Computed values

crystal & space group & case & theory & remark & result \\
\hline
wurtzite ZnO & P63mc & Sb on Zn's site, net spin 0 μB at charge +3 and 1 μB at charge +2, in a metastable form at charge +2 & HISS + one-dimensional multiphonon theory with HSE06 coupling & one charge is never the lowest (negative U); from an extrapolated curve; near or past the s-wave limit, so it only shows fast capture; such values missed their lab check badly, and real capture can be far faster & electron capture cross-section σ_n at 300 K via direct multiphonon emission, defect charge q = +3 before capture 2.2e-11 cm² \\
monoclinic HfO2 & P2_1/c & Ba–H defect pair (Ba_Hf–H_i), spin magnetic moments of 0 and 1 μB in charge states +1 and 0, respectively & DD-r²SCAN + one-dimensional multiphonon theory with HSE06 coupling & one charge is never the lowest (negative U); the host also self-traps holes; from an extrapolated curve; such values missed their lab check badly, and real capture can be far faster & σ_p(T = 300 K) for direct multiphonon capture of a hole at a defect of charge 0 4.4e-17 cm² \\
rutile SnO2 & P4_2/mnm & Cr-for-Sn substitution (Cr_Sn), spin magnetic moments of 2 and 1 μB in charge states +2 and +1, respectively & DD-r²SCAN + one-dimensional multiphonon theory with HSE06 coupling & the spin is unsure; from an extrapolated curve; other routes probably dominate; such values missed their lab check badly, and real capture can be far faster & electron capture cross-section σ_n at 300 K via direct multiphonon emission, defect charge q = +2 before capture 2.2e-24 cm² \\
wurtzite AlN & P63mc & Sc on Al's site next to interstitial H, net spin 1 μB at charge 0 and 0 μB at charge -1 & HSE06 + one-dimensional multiphonon theory & one charge is never the lowest (negative U); such values missed their lab check badly, and real capture can be far faster & electron capture cross-section σ_n at 300 K via direct multiphonon emission, defect charge q = 0 before capture 1.7e-21 cm²; electron capture cross-section σ_n at 150 K via direct multiphonon emission, defect charge q = 0 before capture 6.8e-22 cm²; electron capture cross-section σ_n at 450 K via direct multiphonon emission, defect charge q = 0 before capture 9e-21 cm²; direct multiphonon electron capture coefficient at 300 K for the defect in charge state 0 3.7e-14 cm³/s; E_a of the electron capture cross section around 300 K, defect initially in charge state 0 0.08 eV \\
bixbyite In2O3 & Ia-3 & N on O's site next to a vacancy of In, on the In site with 6 O neighbours at a mean 2.19 Å, net spin 0 μB at charge +2 and 1 μB at charge +1 & HSE06 + one-dimensional multiphonon theory & it has rearranged away from the named sites; one charge is never the lowest (negative U); from an extrapolated curve; other routes probably dominate; such values missed their lab check badly, and real capture can be far faster & electron capture cross-section σ_n at 300 K via direct multiphonon emission, defect charge q = +2 before capture 7.8e-19 cm²; electron capture cross-section σ_n at 150 K via direct multiphonon emission, defect charge q = +2 before capture 1.5e-21 cm²; electron capture cross-section σ_n at 450 K via direct multiphonon emission, defect charge q = +2 before capture 1e-17 cm²; direct multiphonon electron capture coefficient at 300 K for the defect in charge state +2 1.9e-11 cm³/s; E_a of the electron capture cross section around 300 K, defect initially in charge state +2 0.20 eV \\
Si & - & Au–Se defect pair (Au_Si–Se_Si), spin magnetic moments of 1 and 0 μB in charge states 0 and -1, respectively & HISS + one-dimensional multiphonon theory with HSE06 coupling & such values missed their lab check badly, and real capture can be far faster & electron capture cross-section σ_n at 300 K via direct multiphonon emission, defect charge q = 0 before capture 2.4e-15 cm² \\
beta-Ga2O3 & C2/m & S–vacancy defect pair (S_O–V_O), 3-fold Ga-coordinated O site (mean distance 1.91 Å) and 3-fold Ga-coordinated O site (mean distance 1.91 Å), total magnetic moment 1 μB for q = +1 and 0 μB for q = 0, metastable configuration for q = 0 & HSE06 + one-dimensional multiphonon theory & one charge is never the lowest (negative U); the host also self-traps holes; such values missed their lab check badly, and real capture can be far faster & σ_p(T = 300 K) for direct multiphonon capture of a hole at a defect of charge 0 2e-19 cm²; σ_p(T = 150 K) for direct multiphonon capture of a hole at a defect of charge 0 3.6e-20 cm²; σ_p(T = 450 K) for direct multiphonon capture of a hole at a defect of charge 0 9.7e-19 cm²; hole trapping coefficient at 300 K via direct multiphonon emission, trap charge state 0 prior to capture 1.2e-12 cm³/s; activation energy of the hole capture cross section near 300 K for charge state 0 0.09 eV \\
4H-SiC & - & B–Mg defect pair (B_C–Mg_Si), cubic-like C and Si lattice sites, q = -1: m_tot = 0 μ_B, q = -2: m_tot = 1 μ_B, metastable geometry used for q = -1 & DD-r²SCAN + one-dimensional multiphonon theory with HSE06 coupling & other routes probably dominate; depends on where the coupling is taken; such values missed their lab check badly, and real capture can be far faster & σ_p(T = 300 K) for direct multiphonon capture of a hole at a defect of charge -2 3.5e-23 cm² \\
Ge & - & As–P defect pair (As_Ge–P_Ge), net magnetization 1 μB (q = +1), 0 μB (q = 0), metastable geometry for q = 0 & DD-r²SCAN + one-dimensional multiphonon theory with HSE06 coupling & the pair isn't bound at some charges; such values missed their lab check badly, and real capture can be far faster & σ_p(T = 300 K) for direct multiphonon capture of a hole at a defect of charge 0 7.2e-16 cm² \\
GaN & - & As–N defect pair (As_N–N_i), spin magnetic moments of 1 and 0 μB in charge states +2 and +1, respectively & r²SCAN + one-dimensional multiphonon theory with HSE06 coupling & it has rearranged away from the named sites; one charge is never the lowest (negative U); the pair isn't bound at some charges; other routes probably dominate; depends on where the coupling is taken; such values missed their lab check badly, and real capture can be far faster & electron capture cross-section σ_n at 300 K via direct multiphonon emission, defect charge q = +2 before capture 2.8e-18 cm² \\
alpha-Al2O3 & - & C–vacancy defect pair (C_O–V_O), net magnetization 1 μB (q = -1), 0 μB (q = -2), metastable geometry for q = -2 & r²SCAN + one-dimensional multiphonon theory with HSE06 coupling & such values missed their lab check badly, and real capture can be far faster & electron capture cross-section σ_n at 300 K via direct multiphonon emission, defect charge q = -1 before capture 4.3e-18 cm² \\
zircon-type ZrSiO4 & - & H in an interstitial position (H_i), net magnetization 1 μB (q = 0), 0 μB (q = -1), metastable geometry for q = 0 & DD-r²SCAN + one-dimensional multiphonon theory with HSE06 coupling & one charge is never the lowest (negative U); one vibration describes it poorly; other routes probably dominate; such values missed their lab check badly, and real capture can be far faster & σ_p(T = 300 K) for direct multiphonon capture of a hole at a defect of charge -1 7e-21 cm² \\
anatase (TiO2) & - & Zn-for-Ti substitution (Zn_Ti), spin magnetic moments of 1 and 0 μB in charge states +1 and 0, respectively & HISS + one-dimensional multiphonon theory with HSE06 coupling & the same atoms are lower as another defect; the host also self-traps holes; such values missed their lab check badly, and real capture can be far faster & σ_p(T = 300 K) for direct multiphonon capture of a hole at a defect of charge 0 1.4e-14 cm² \\
β-Si3N4 & - & Ti–vacancy defect pair (Ti_Si–V_N), 3-fold Si-coordinated N site, mean distance 1.73 Å, total magnetic moment 1 μB for q = 0 and 0 μB for q = -1 & HISS + one-dimensional multiphonon theory with HSE06 coupling & a lower electronic state was found; other routes probably dominate; such values missed their lab check badly, and real capture can be far faster & electron capture cross-section σ_n at 300 K via direct multiphonon emission, defect charge q = 0 before capture 8.1e-24 cm² \\
GaAs & - & C–vacancy defect pair (C_As–V_Ga), spin magnetic moments of 2 and 1 μB in charge states -2 and -3, respectively & HISS + one-dimensional multiphonon theory with HSE06 coupling & the pair isn't bound at some charges; other routes probably dominate; such values missed their lab check badly, and real capture can be far faster & electron capture cross-section σ_n at 300 K via direct multiphonon emission, defect charge q = -2 before capture 5.7e-20 cm² \\
diamond (C) & - & Be–O defect pair (Be_C–O_C), spin magnetic moments of 1 and 0 μB in charge states +1 and 0, respectively & HISS + one-dimensional multiphonon theory with HSE06 coupling & from an extrapolated curve; such values missed their lab check badly, and real capture can be far faster & σ_p(T = 300 K) for direct multiphonon capture of a hole at a defect of charge 0 2.2e-14 cm² \\